Computed values

* NiMnSc2O6 (P21/c): r2SCAN+U and HSE06 strongest IR peak position 456 cm⁻¹, intensity of the strongest infrared line 1487 km/mol, total IR intensity 9997 km/mol, highest longitudinal-optic (LO) polar mode frequency 760 cm⁻¹
* Rb2Na2IrO4 (P2_1/c, monoclinic): r2SCAN and HSE06 strongest IR peak position 604 cm⁻¹, intensity of the strongest infrared line 1099 km/mol, total IR intensity 3631 km/mol, highest longitudinal-optic (LO) polar mode frequency 710 cm⁻¹
* Ba4GeSiS8 (Pmc2_1, orthorhombic): r2SCAN+rVV10 and r2SCAN strongest IR peak position 532 cm⁻¹, intensity of the strongest infrared line 639 km/mol, total IR intensity 5167 km/mol, highest longitudinal-optic (LO) polar mode frequency 554 cm⁻¹
* Gd4Zr3O12 (P1, triclinic): r2SCAN and HSE06 strongest IR peak position 348 cm⁻¹, intensity of the strongest infrared line 2909 km/mol, total IR intensity 19907 km/mol, highest longitudinal-optic (LO) polar mode frequency 708 cm⁻¹
* ZrGeTeSe3 (Cmc2_1, orthorhombic): r2SCAN+rVV10 and r2SCAN strongest IR peak position 193 cm⁻¹, intensity of the strongest infrared line 453 km/mol, total IR intensity 992 km/mol, highest longitudinal-optic (LO) polar mode frequency 276 cm⁻¹
* BaAg2Hg2O4 (P4/nbm, tetragonal): DFT (r2SCAN) strongest IR peak position 575 cm⁻¹, intensity of the strongest infrared line 1707 km/mol, total IR intensity 3293 km/mol, highest longitudinal-optic (LO) polar mode frequency 615 cm⁻¹
* ScV2O6 (Cm, monoclinic): r2SCAN+U and HSE06 strongest IR peak position 582 cm⁻¹, intensity of the strongest infrared line 2621 km/mol, total IR intensity 11459 km/mol, highest longitudinal-optic (LO) polar mode frequency 1065 cm⁻¹
* B1 magnesium monosulfide: DFT (r2SCAN) strongest IR peak position 236 cm⁻¹, intensity of the strongest infrared line 1125 km/mol, total IR intensity 1125 km/mol, highest longitudinal-optic (LO) polar mode frequency 407 cm⁻¹ [measured: zone-centre LO phonon 430 cm⁻¹ (NaCl type)]
* RbSbB2O6 (Cc, monoclinic): DFT (r2SCAN) strongest IR peak position 1349 cm⁻¹, intensity of the strongest infrared line 2246 km/mol, total IR intensity 8555 km/mol, highest longitudinal-optic (LO) polar mode frequency 1491 cm⁻¹
* Na3GdBr6 (P2_1/c, monoclinic): r2SCAN+rVV10 and HSE06 strongest IR peak position 147 cm⁻¹, intensity of the strongest infrared line 126 km/mol, total IR intensity 1153 km/mol, highest longitudinal-optic (LO) polar mode frequency 224 cm⁻¹
* TaMo2O8 (Cm, monoclinic): r2SCAN+U and HSE06 strongest IR peak position 659 cm⁻¹, intensity of the strongest infrared line 4697 km/mol, total IR intensity 17229 km/mol, highest longitudinal-optic (LO) polar mode frequency 1030 cm⁻¹
* K2Cr2O7 (C2/c): DFT (r2SCAN) strongest IR peak position 787 cm⁻¹, intensity of the strongest infrared line 1494 km/mol, total IR intensity 4502 km/mol, highest longitudinal-optic (LO) polar mode frequency 1046 cm⁻¹